Calculated properties

We ran r²SCAN on the B-Cl pair (interstitial B and Cl on Cu's site) in Cu (No. 225) (108-site supercell, 3.97 Å apart, sharing 1 host neighbour, B beside 6 Cu) and found that its relaxation volume change ΔV_rel on pairing is 0.2 Å3, its maximum displacement d_max of the host atoms is 0.18 Å, its B Bader charge is -0.25 e, its shortest B-Cu interatomic distance is 1.93 Å, its Cl Bader charge is -0.61 e and its shortest Cl-Cu interatomic distance is 2.46 Å.